PBE+D3(BJ) gives ordered In0.5Al0.5Sb (P-4m2, tetragonal) (-0.5% [100] uniaxial strain) a frequency of the lowest Γ-point optical mode (negative values denote imaginary frequencies) of 47.42 cm^-1.
r²SCAN predicts that O6Se2TiZr3 (Pm, monoclinic) (at 6 GPa) (remark: doubtful) has an electron effective mass m* of 2.42 m₀.
GFN1-xTB (tight binding) predicts that AlB5N6 (P-62m, hexagonal) (-4.5% [1-100] uniaxial strain) has a strain-induced change in total energy of 37.90 meV/atom and a uniaxial tensile stress (negative in compression) of -26.59 GPa.
rSCAN predicts that the potassium magnesium lanthanum hydride KMgLaH6 (P3m1, trigonal) has a calculated band gap Eg of 3.2 eV.